crystal  system  theory  remark  energy relative to the polar form [meV per 4-atom cell]
an SnS-type monolayer of SnS  at -2% strain along the armchair axis with the other axis held, in a form with the cell's two metals shifted opposite ways, on the polar form's lattice  r²SCAN+rVV10  not checked against measurements  56.60
single layer of SnS-type GeS  at +4% strain along the zigzag axis with the other axis held, in a form with the polar displacement turned along the zigzag axis, on the polar form's lattice  DFT (PBEsol)  not checked against measurements  58.32
single layer of SnS-type SnTe  at +4% strain along the zigzag axis with the other axis held, in a form with the cell's two metals shifted opposite ways, on the polar form's lattice  r2SCAN meta-GGA  not checked against measurements  52.41
an SnS-type monolayer of GeSe  at -1% biaxial strain, in a form with no polar shift, on the polar form's lattice  r²SCAN+rVV10  not checked against measurements; the gap closes away from the polar form, so it's sensitive to the k-mesh  503.46
an SnS-type monolayer of SnSe  at -2% strain along the armchair axis with the other axis held, in a form with the cell's two metals shifted opposite ways, on the polar form's lattice  r2SCAN meta-GGA  not checked against measurements  70.63